{"compound": "0.5 ML O(3-fold hollow)/Mo(110)-(2×1)", "system": "surface Mo atom (bonded to H, O and 10 Mo, and to S of the adsorbate; 1.1 Å below the adsorbate-free surface's top heavy atom) beside reacted BuSH (split into C4H9S (on Mo) and H (on Mo)), coverage 0.89 per nm²", "method": "r²SCAN ΔSCF on r²SCAN+rVV10 geometries", "remark": "its lab check passed, but had no case like this; other products may be lower", "core-level Mo 3d5/2 binding energy (from the Fermi level, calibrated to one measured line) [eV]": 228.10, "core-level Mo 3d5/2 binding-energy shift (relative to the substrate's own line) [eV]": 0.21, "initial-state part of the Mo 3d5/2 shift (relative to the substrate's own line) [eV]": 0.30, "final-state (screening) part of the Mo 3d5/2 shift (relative to the substrate's own line) [eV]": -0.09}